Formula & Space group & Functional & E_form [eV/atom] \\
\hline
FrBeCl3 & C2/m, No. 12 & r2SCAN+rVV10 & -2.02 \\
Sc4Zr5 & I4/mmm, No. 139 & DFT (r2SCAN) & 0.07 \\